Computed values

Task: estimate the HSE06 result for an O vacancy near the o-Hf0.5Zr0.5O2(100)/a-SiO2 interface (1.8 Å into the orthorhombic Hf0.5Zr0.5O2 from interface 2, at a site bonded to 1 Hf + 2 Zr) (remark: one site in one model).
Answer: net spin moment (charge state +1) 1 μB, shortest distance across the vacancy, Zr-Zr (charge state +1) 3.46 Å and largest Hirshfeld spin of one atom, on Zr (charge state +1) 0.28 μB

Task: estimate the HSE06 result for interstitial H near the Al2O3/Al0.25Ga0.75N(0001) interface (5.0 Å into the Al0.25Ga0.75N from interface 2, the N face, (000-1), of Al0.25Ga0.75N against Al2O3, bonded to 1 Ga + 1 N at charge +1, bonded to 1 Al + 2 Ga at charge -1) (remark: one site in one model).
Answer: net spin moment (charge state +1) 0.00 μB, length of the H atom's shortest bond, to N (charge state +1) 1.008 Å and intrinsic atomic orbital (IAO) charge of the H atom (charge state +1) 0.24 e

Q: What does HSE06 give for an N dangling bond (backed by two Si) with added H near the interface of SiO2 on Si3N4 (6.6 Å into the amorphous Si3N4 from interface 2) (remark: one site in one model)?
A: The net spin moment (charge state +2) is 0.00 μB.

Task: estimate the HSE06 result for near-interfacial V_O in an amorphous SiO2/InGaZnO4 bilayer, both layers amorphous (0.1 Å into the amorphous SiO2 from interface 2, at a site bonded to 2 In + 1 Si) (remark: one site in one model).
Answer: net spin moment (charge state +1) 1 μB, shortest distance across the vacancy, In-In (charge state +1) 3.73 Å and largest Hirshfeld spin of one atom, on Si (charge state +1) 0.49 μB